DFT results

- Pt4Ca3Si2 (space group C2/m): optB88-vdW (remark: doubtful: it includes the strain energy of another functional's geometry) formation energy per atom -0.97 eV/atom
- PbSn3MgSe5 (space group Cm): SCAN+rVV10 (remark: doubtful: it includes the strain energy of another functional's geometry) formation energy per atom -0.60 eV/atom
- AlNiRuMn (space group F-43m): GGA-PBEsol formation energy per atom -0.32 eV/atom
- Ru2ZrBa3O9 (space group P6_3/mmc): GGA-PBEsol formation energy per atom -2.41 eV/atom
- CuTaGe (space group Pnma): PET-OMAD-S (machine-learned potential) formation energy per atom -0.23 eV/atom
- Cu4Pd7Ti (space group P-3m1): r²SCAN formation energy per atom -0.24 eV/atom
- MnFeCo2Ni6 (space group P21/m): HSE06 (remark: doubtful: it includes the strain energy of another functional's geometry) formation energy per atom -0.16 eV/atom
- C54 Al2Ru: r²SCAN formation energy per atom -0.78 eV/atom
- ordered Zn0.625Hg0.375Se0.5Te0.5 (space group Cm): r²SCAN formation energy per atom -0.47 eV/atom
- Sc2S2Se (space group Immm): r²SCAN formation energy per atom -2.14 eV/atom
- ordered Sn0.5Ge0.5Se (space group P2_1/m): TM (remark: doubtful: it includes the strain energy of another functional's geometry) formation energy per atom -0.35 eV/atom
- CdK2Cs2P2 (space group R-3m): SOGGA (remark: doubtful: it includes the strain energy of another functional's geometry) formation energy per atom -0.27 eV/atom
- Sr2MgS2I2 (space group I4/mmm): MS2 formation energy per atom -1.91 eV/atom
- CsO4I (space group I4_1/amd): WC (remark: doubtful: it includes the strain energy of another functional's geometry) formation energy per atom -0.58 eV/atom
- Po3Se (space group Im-3m): r2SCAN+SOC (remark: doubtful: it includes the strain energy of another functional's geometry) formation energy per atom 0.06 eV/atom
- YMnNiGe2 (space group I-4m2): HSE06 (remark: doubtful: it includes the strain energy of another functional's geometry) formation energy per atom -0.65 eV/atom